According to r2SCAN, SrMgIn3 [I-4m2] has a bulk modulus B of 42 GPa.